La0.36Si0.36B0.28OxNy glass (N/(N+O) = 0.27) by r²SCAN (remark: a learned potential made the glass) -> static dielectric constant 13.967
amorphous Al54Y31Si15 oxide by r²SCAN (remark: a learned potential made the glass) -> static dielectric constant 10.559
Si0.63N0.26H0.11 glass (ρ = 2.630 g/cm³) by r²SCAN (remark: a learned potential made the glass) -> static dielectric constant 14.972
amorphous In31Sn31Si28Mg10 oxide by r²SCAN (remark: a learned potential made the glass) -> static dielectric constant 12.177